Q: What does HSE06 give for the (010) surface of ScAlO3 (P21/m) (8.1 Å film)?
A: The calculated smallest direct gap is 5.039 eV.

Task: estimate the HSE06 result for the (010) surface of La2YRhPd2Sn3 (Amm2) (19.6 Å film).
Answer: work function 2.6 eV